At the MACE-MPA-0 (machine-learned potential) level, MnCuP (P-62m) shows a mean atomic volume of 13 A^3/atom.